First-principles data

Nb4O7 (P-1, no. 2) was studied in HSE06, where its calculated lowest direct bandgap equals 0.28 eV.